Formula & Space group & System & Theory & Remark & Top optical phonon [cm-1] \\
\hline
CdHgMg2S2Se2 & Pmm2 & -1.5% biaxial strain in the (010) plane & DFT (PBEsol) & without LO-TO splitting & 348 \\